One Xe atom in non-crystalline SiO2 (transition-state structure in the ring of 7 Si and 7 O forming one cell's limiting constriction, whose centre lies 2.07 Å from the nearest atom of the undistorted network, shortest contact 2.79 Å from guest Xe to host O) was studied in r²SCAN+rVV10 (remark: a learned potential made the glass), where its highest harmonic frequency from the guest-only partial Hessian equals 170 cm⁻¹ and its harmonic vibrational frequency of the guest's 2nd highest mode with the glass atoms frozen equals 130 cm⁻¹.